Calculations on an anatase TiO<sub>2</sub> supercell of 16 formula units with 1 Al substituting for Ti and 1 F for O (most stable configuration found, fully relaxed, Pm symmetry, ideal anatase axes, a ≤ b) with PBEsol on r²SCAN+rVV10 geometries (remark: not checked against measurements) yield an average a-axis dynamical effective charge of oxygen of -3.09 e, a site-averaged b-axis Born effective charge of oxygen of -3.21 e, a mean oxygen Born dynamical charge along c of -2.74 e, an average a-axis dynamical effective charge of fluorine of -2.24 e, a site-averaged b-axis Born effective charge of fluorine of -0.87 e and a mean fluorine Born dynamical charge along c of -1.60 e.
Calculations on perovskite NdScO3 (stress-free, space group Pnma, pseudocubic axes a ≤ b ≤ c) with PBEsol on r²SCAN+rVV10 geometries (remark: not checked against measurements) yield an average a-axis dynamical effective charge of oxygen of -2.56 e, a site-averaged b-axis Born effective charge of oxygen of -2.73 e and a mean oxygen Born dynamical charge along c of -2.73 e.
With PBEsol on r²SCAN+rVV10 geometries, we obtain for rutile TiO2 with 2 Al for Ti and 1 O vacancy in 8 formula units (lowest arrangement found, (101) film clamped to the lattice of SnO2, space group P1, the ideal rutile cell's axes) (remark: not checked against measurements) an average a-axis dynamical effective charge of oxygen of -2.29 e, a site-averaged b-axis Born effective charge of oxygen of -2.34 e and a mean oxygen Born dynamical charge along c of -2.97 e.
With PBEsol on r²SCAN+rVV10 geometries, we obtain for perovskite SrTiO<sub>3</sub> with 1 Sr replaced by La and 1 Ti by Al in a supercell of 4 formula units (lowest arrangement found, (110) film clamped to the lattice of SrRuO3, space group P1, pseudocubic axes a ≤ b) (remark: not checked against measurements; for one orientation of the dopants; its symmetry isn't settled) an average a-axis dynamical effective charge of oxygen of -2.97 e, a site-averaged b-axis Born effective charge of oxygen of -2.91 e and a mean oxygen Born dynamical charge along c of -2.96 e.
Calculations on a (100) superlattice of rutile TiO2 and HfO2 (2 and 1 cation planes in turn, stress-free, space group Pnn2, the ideal rutile cell's axes) with PBEsol on r²SCAN+rVV10 geometries (remark: not checked against measurements; the rutile cell can't hold a distortion that may lower it) yield an average a-axis dynamical effective charge of oxygen of -2.95 e, a site-averaged b-axis Born effective charge of oxygen of -2.96 e and a mean oxygen Born dynamical charge along c of -3.27 e.
With PBEsol on r²SCAN+rVV10 geometries, we obtain for anatase-type TiO<sub>2</sub> with Sn occupying 1 of the Ti sites in 8 formula units ((101) film at +2% biaxial strain, space group Cm, the ideal anatase cell's axes) (remark: not checked against measurements) an average a-axis dynamical effective charge of oxygen of -3.13 e, a site-averaged b-axis Born effective charge of oxygen of -2.97 e and a mean oxygen Born dynamical charge along c of -2.70 e.
With PBEsol on r²SCAN+rVV10 geometries, we obtain for LaAlO<sub>3</sub> (perovskite) (biaxially strained (110) film, ε = +2%, space group C2/c, pseudo-cubic frame with a ≤ b) (remark: not checked against measurements) an average a-axis dynamical effective charge of oxygen of -2.44 e, a site-averaged b-axis Born effective charge of oxygen of -2.44 e and a mean oxygen Born dynamical charge along c of -2.48 e.
With PBEsol on r²SCAN+rVV10 geometries, we obtain for TiO<sub>2</sub> in the rutile structure with Lu on 2 of the Ti sites and 1 O site left vacant in 12 formula units (zero-stress geometry in Pm, lowest-energy atomic arrangement found, directions of the perfect rutile cell, taking a ≤ b) (remark: not checked against measurements; the rutile cell can't hold a distortion that may lower it) an average a-axis dynamical effective charge of oxygen of -2.73 e, a site-averaged b-axis Born effective charge of oxygen of -2.73 e and a mean oxygen Born dynamical charge along c of -3.16 e.
With PBEsol on r²SCAN+rVV10 geometries, we obtain for anatase TiO2 with 1 Be for Ti and 2 F for O in 16 formula units (lowest arrangement found, stress-free, space group P1, the ideal anatase cell's axes a ≤ b) (remark: not checked against measurements) an average a-axis dynamical effective charge of oxygen of -3.15 e, a site-averaged b-axis Born effective charge of oxygen of -3.20 e, a mean oxygen Born dynamical charge along c of -2.70 e, an average a-axis dynamical effective charge of fluorine of -1.45 e, a site-averaged b-axis Born effective charge of fluorine of -1.42 e and a mean fluorine Born dynamical charge along c of -1.84 e.
Calculations on Ruddlesden-Popper Sr4Ti3O10 ((001) film at -3% biaxial strain, space group Cmce, the ideal Ruddlesden-Popper cell's axes a ≤ b) with PBEsol on r²SCAN+rVV10 geometries (remark: not checked against measurements; the Ruddlesden-Popper cell can't hold tilts that may lower it) yield an average a-axis dynamical effective charge of oxygen of -3.19 e, a site-averaged b-axis Born effective charge of oxygen of -3.19 e and a mean oxygen Born dynamical charge along c of -2.80 e.
With PBEsol on r²SCAN+rVV10 geometries, we obtain for CaTiO<sub>3</sub> (perovskite) ((111) film at +2% biaxial strain, space group Pc, pseudocubic axes a ≤ b ≤ c) (remark: not checked against measurements) an average a-axis dynamical effective charge of oxygen of -3.07 e, a site-averaged b-axis Born effective charge of oxygen of -3.07 e and a mean oxygen Born dynamical charge along c of -2.99 e.
With PBEsol on r²SCAN+rVV10 geometries, we obtain for a rocksalt-structured MgO/BeO superlattice with (001) interfaces (alternating 5 and 1 cation layers, zero stress, space group P21, pseudocubic axes with a ≤ b) (remark: not checked against measurements; functionals give different space groups) an average a-axis dynamical effective charge of oxygen of -1.92 e, a site-averaged b-axis Born effective charge of oxygen of -1.96 e and a mean oxygen Born dynamical charge along c of -1.98 e.
Calculations on SrTiO<sub>3</sub> (perovskite) ((110) film clamped to the lattice of SrIrO3, space group Cc, pseudocubic axes a ≤ b) with PBEsol on r²SCAN+rVV10 geometries (remark: not checked against measurements; its symmetry isn't settled) yield an average a-axis dynamical effective charge of oxygen of -3.22 e, a site-averaged b-axis Born effective charge of oxygen of -3.22 e and a mean oxygen Born dynamical charge along c of -3.06 e.
Calculations on a perovskite BaTiO<sub>3</sub> supercell of 8 formula units with 1 Ti replaced by Ga and another 1 by Nb (most stable configuration found, fully relaxed, monoclinic Cm, pseudocubic a ≤ b ≤ c) with PBEsol on r²SCAN+rVV10 geometries (remark: not checked against measurements) yield an average a-axis dynamical effective charge of oxygen of -3.02 e, a site-averaged b-axis Born effective charge of oxygen of -3.02 e and a mean oxygen Born dynamical charge along c of -2.91 e.
Calculations on rutile TiO2 with 2 Al for Ti and 1 O vacancy in 8 formula units (lowest arrangement found, (100) film clamped to the lattice of RuO2, space group P1, the ideal rutile cell's axes) with PBEsol on r²SCAN+rVV10 geometries (remark: not checked against measurements; functionals give different space groups) yield an average a-axis dynamical effective charge of oxygen of -2.57 e, a site-averaged b-axis Born effective charge of oxygen of -2.58 e and a mean oxygen Born dynamical charge along c of -2.88 e.
Calculations on SrTiO<sub>3</sub> (perovskite) ((110) film clamped to the lattice of CaRuO3, space group Imm2, pseudocubic axes a ≤ b) with PBEsol on r²SCAN+rVV10 geometries (remark: not checked against measurements) yield an average a-axis dynamical effective charge of oxygen of -3.25 e, a site-averaged b-axis Born effective charge of oxygen of -3.25 e and a mean oxygen Born dynamical charge along c of -3.30 e.
With PBEsol on r²SCAN+rVV10 geometries, we obtain for rutile TiO<sub>2</sub> with 1 Ti replaced by Al and 1 interstitial hydrogen in a supercell of 8 formula units (coherent epitaxial (101) film on RuO<sub>2</sub>, most stable of the arrangements tested, P1 structure, in the ideal rutile frame) (remark: not checked against measurements; for one orientation of the dopants) an average a-axis dynamical effective charge of oxygen of -2.93 e, a site-averaged b-axis Born effective charge of oxygen of -2.76 e, a mean oxygen Born dynamical charge along c of -3.31 e, an average a-axis dynamical effective charge of hydrogen of 0.62 e, a site-averaged b-axis Born effective charge of hydrogen of 0.89 e and a mean hydrogen Born dynamical charge along c of 0.42 e.
Calculations on rutile TiO2 with 2 Al for Ti and 1 O vacancy in 16 formula units (lowest arrangement found, (101) film strained 50% of the way to the lattice of RuO2, space group P1, the ideal rutile cell's axes) with PBEsol on r²SCAN+rVV10 geometries (remark: not checked against measurements; the rutile cell can't hold a distortion that may lower it; for one orientation of the dopants) yield an average a-axis dynamical effective charge of oxygen of -2.78 e, a site-averaged b-axis Born effective charge of oxygen of -2.72 e and a mean oxygen Born dynamical charge along c of -3.44 e.
With PBEsol on r²SCAN+rVV10 geometries, we obtain for rutile TiO<sub>2</sub> codoped with 2 P_Ti and 2 N_O per 8 f.u. (lowest-energy configuration found, relaxed to zero stress, space group C2, parent rutile axes with a ≤ b) (remark: not checked against measurements; the rutile cell is partly reconstructed) an average a-axis dynamical effective charge of oxygen of -2.26 e, a site-averaged b-axis Born effective charge of oxygen of -2.26 e, a mean oxygen Born dynamical charge along c of -3.19 e, an average a-axis dynamical effective charge of nitrogen of -2.86 e, a site-averaged b-axis Born effective charge of nitrogen of -2.86 e and a mean nitrogen Born dynamical charge along c of -2.95 e.
With PBEsol on r²SCAN+rVV10 geometries, we obtain for silicon-alloyed rutile TiO<sub>2</sub> containing 2 Si in place of Ti per 8 formula units (single SQS, zero stress, space group Cm, ideal rutile axes with a ≤ b) (remark: not checked against measurements) an average a-axis dynamical effective charge of oxygen of -2.67 e, a site-averaged b-axis Born effective charge of oxygen of -2.67 e and a mean oxygen Born dynamical charge along c of -3.22 e.
Calculations on rutile TiO2 with 2 Al for Ti and 2 Cl for O in 8 formula units (lowest arrangement found, stress-free, space group Cm, the ideal rutile cell's axes a ≤ b) with PBEsol on r²SCAN+rVV10 geometries (remark: not checked against measurements) yield an average a-axis dynamical effective charge of oxygen of -2.41 e, a site-averaged b-axis Born effective charge of oxygen of -2.41 e, a mean oxygen Born dynamical charge along c of -3.10 e, an average a-axis dynamical effective charge of chlorine of -1.28 e, a site-averaged b-axis Born effective charge of chlorine of -1.28 e and a mean chlorine Born dynamical charge along c of -1.21 e.
With PBEsol on r²SCAN+rVV10 geometries, we obtain for anatase TiO2 with 1 Sr for Ti and 2 interstitial H in 16 formula units (lowest arrangement found, stress-free, space group C2, the ideal anatase cell's axes a ≤ b) (remark: not checked against measurements) an average a-axis dynamical effective charge of oxygen of -3.03 e, a site-averaged b-axis Born effective charge of oxygen of -3.03 e, a mean oxygen Born dynamical charge along c of -2.70 e, an average a-axis dynamical effective charge of hydrogen of 0.54 e, a site-averaged b-axis Born effective charge of hydrogen of 0.54 e and a mean hydrogen Born dynamical charge along c of 0.37 e.
Calculations on a perovskite SrTiO<sub>3</sub> supercell of 4 formula units with 1 Ti replaced by Y and another 1 by Ta (stress-free P1 cell, most stable ordering found, pseudocubic frame with a ≤ b ≤ c) with PBEsol on r²SCAN+rVV10 geometries (remark: not checked against measurements) yield an average a-axis dynamical effective charge of oxygen of -2.86 e, a site-averaged b-axis Born effective charge of oxygen of -2.73 e and a mean oxygen Born dynamical charge along c of -2.74 e.
With PBEsol on r²SCAN+rVV10 geometries, we obtain for MgO:Ca (rock salt, 1 Ca_Mg in 16 f.u.) (stress-free, space group Im-3m, pseudocubic axes a ≤ b ≤ c) (remark: not checked against measurements) an average a-axis dynamical effective charge of oxygen of -2.00 e, a site-averaged b-axis Born effective charge of oxygen of -2.00 e and a mean oxygen Born dynamical charge along c of -2.00 e.
Calculations on Al-substituted rutile TiO<sub>2</sub> (16-f.u. supercell, 4 Al_Ti, 2 oxygen vacancies) (lowest-energy configuration found, zero stress, space group C2/m, axes of the ideal rutile cell with a ≤ b) with PBEsol on r²SCAN+rVV10 geometries (remark: not checked against measurements) yield an average a-axis dynamical effective charge of oxygen of -2.38 e, a site-averaged b-axis Born effective charge of oxygen of -2.34 e and a mean oxygen Born dynamical charge along c of -3.00 e.
With PBEsol on r²SCAN+rVV10 geometries, we obtain for anatase TiO2 with 1 Zn for Ti and 1 O vacancy in 12 formula units (lowest arrangement found, stress-free, space group Cm, the ideal anatase cell's axes a ≤ b) (remark: not checked against measurements) an average a-axis dynamical effective charge of oxygen of -3.13 e, a site-averaged b-axis Born effective charge of oxygen of -2.86 e and a mean oxygen Born dynamical charge along c of -2.80 e.
With PBEsol on r²SCAN+rVV10 geometries, we obtain for rutile TiO<sub>2</sub> codoped with 1 Ba_Ti and 2 F_O per 16 f.u. (lowest-energy configuration found, relaxed to zero stress, space group P1, parent rutile axes with a ≤ b) (remark: not checked against measurements; the rutile cell is partly reconstructed; the rutile cell can't hold a distortion that may lower it) an average a-axis dynamical effective charge of oxygen of -2.83 e, a site-averaged b-axis Born effective charge of oxygen of -2.78 e, a mean oxygen Born dynamical charge along c of -3.38 e, an average a-axis dynamical effective charge of fluorine of -1.61 e, a site-averaged b-axis Born effective charge of fluorine of -1.68 e and a mean fluorine Born dynamical charge along c of -2.07 e.
Calculations on the 8-formula-unit anatase TiO<sub>2</sub> cell containing 1 substitutional In_Ti and 1 interstitial Li_i (stress-free Cm phase, most stable arrangement tested, ideal anatase frame with a ≤ b) with PBEsol on r²SCAN+rVV10 geometries (remark: not checked against measurements) yield an average a-axis dynamical effective charge of oxygen of -3.02 e, a site-averaged b-axis Born effective charge of oxygen of -3.03 e, a mean oxygen Born dynamical charge along c of -2.72 e, an average a-axis dynamical effective charge of lithium of 0.92 e, a site-averaged b-axis Born effective charge of lithium of 0.86 e and a mean lithium Born dynamical charge along c of 0.97 e.
Calculations on rutile TiO2 with 2 Sc for Ti and 1 O vacancy in 8 formula units (lowest arrangement found, (110) film at -2% biaxial strain, space group Imm2, the ideal rutile cell's axes a ≤ b) with PBEsol on r²SCAN+rVV10 geometries (remark: not checked against measurements; for one orientation of the dopants) yield an average a-axis dynamical effective charge of oxygen of -2.64 e, a site-averaged b-axis Born effective charge of oxygen of -2.64 e and a mean oxygen Born dynamical charge along c of -3.06 e.
With PBEsol on r²SCAN+rVV10 geometries, we obtain for anatase TiO2 with 4 Ge for Ti in 8 formula units (one quasi-random cell, stress-free, space group P2221, the ideal anatase cell's axes a ≤ b) (remark: not checked against measurements) an average a-axis dynamical effective charge of oxygen of -2.58 e, a site-averaged b-axis Born effective charge of oxygen of -2.58 e and a mean oxygen Born dynamical charge along c of -2.37 e.
Calculations on Ruddlesden-Popper Sr<sub>2</sub>TiO<sub>4</sub> with 1 La and 1 Na substituting for Sr per 4 formula units (lowest arrangement found, stress-free, space group Cm, the ideal Ruddlesden-Popper cell's axes a ≤ b) with PBEsol on r²SCAN+rVV10 geometries (remark: not checked against measurements) yield an average a-axis dynamical effective charge of oxygen of -2.92 e, a site-averaged b-axis Born effective charge of oxygen of -2.92 e and a mean oxygen Born dynamical charge along c of -2.59 e.
Calculations on a perovskite CaTiO<sub>3</sub> supercell of 8 formula units with 1 Ti replaced by Sc and another 1 by Ta (stress-free P1 cell, most stable ordering found, pseudocubic frame with a ≤ b ≤ c) with PBEsol on r²SCAN+rVV10 geometries (remark: not checked against measurements) yield an average a-axis dynamical effective charge of oxygen of -2.98 e, a site-averaged b-axis Born effective charge of oxygen of -2.97 e and a mean oxygen Born dynamical charge along c of -2.93 e.